Computed values

At the SCAN level, tetragonal MoNi2Al [P4/mmm, #123] ([110]–[001] shear strain: +3%) shows a calculated electronic band gap of 0.00 eV. At the TASK level, tetragonal InB3Sb4 [P-4m2, #115] shows a density of electronic states g(E) within roughly 0.2 eV on either side of the Fermi level of 0.035 states/eV per atom. According to r2SCAN meta-GGA, Cs6OTe2 [P-3m1] has a mean electronic dielectric constant ε_∞ of 4.033, a mean long-wavelength refractive index of 2.008 and an optical anisotropy Δn (n_e − n_o) of 0.005. According to evGW@r2SCAN, monoclinic Ge2BiSbSe5 [Cm, #8] ([100] axis strained uniaxially by -1%) has a calculated electronic band gap of 0.22 eV. At the HSE06 hybrid DFT level, cubic MgYZnGa [F-43m, #216] shows a softest optical mode frequency at q = 0 (negative if unstable) of 124.6 1/cm. According to DFT (PBEsol), rhombohedral Nb3N2 [R-3c, #167] has an incompressibility of 294 GPa. At the SCAN level, cubic ordered NaBr0.75Cl0.25 [Pm-3m, #221] (remark: doubtful: it includes the strain energy of another functional's geometry) shows a formation energy of -1.94 eV atom⁻¹. According to HSE06 hybrid DFT, tetragonal LaHfRh2 [P4/mmm, #123] has a calculated electronic band gap of 0.00 eV. According to r2SCAN+D4, tetragonal BaSrCu2S2F2 [P4mm, #99] ([110]–[001] shear strain: +3.6%) has a softest optical mode frequency at q = 0 (negative if unstable) of 59.77 1/cm, a mean electronic dielectric constant ε_∞ of 5.023 and a mean long-wavelength refractive index of 2.241. According to r2SCAN meta-GGA, SrMgGa2 [R3m] has a formation energy of -0.28 eV atom⁻¹. Experimentally, Pd (Fm-3m) has a plasma energy of 6.5 eV (crystalline, Drude range up to 0.16 eV, damping 0.16 eV, optical). At the DFT (PBEsol) level, fcc palladium shows a density of electronic states g(E) within roughly 0.2 eV on either side of the Fermi level of 2.200 states/eV per atom, an average v_F of 2.977 10⁵ m/s, a direction-averaged Drude plasma frequency of 7.451 eV and a mean ρ_0 × λ over crystal directions of 4.072 10⁻¹⁶ Ω m². At the r2SCAN meta-GGA level, rhombohedral CsNa2RhCl6 [R-3, #148] shows a formation energy of -1.65 eV atom⁻¹.